Simulation summary

crystal; symmetry; case; method; energy distance from the O vacancy's deepest charge transition level to the closer band edge with the HSE06 hybrid functional [eV]
monoclinic AgAu2Sc2InO6; #12; vacant O site; the study of a defect in HSE06 (with r²SCAN's lattice and size correction); 0.09